Computed values

According to r2SCAN, for the best-conducting or the mean polarisation, ScTe (P6_3/mmc, No. 194) has a lowest plasmon energy (best-conducting or mean polarization) of 2.06 eV.
According to HSE, ScLi3P2 (P-3m1, No. 164) has a computed energy gap of 0.44 eV.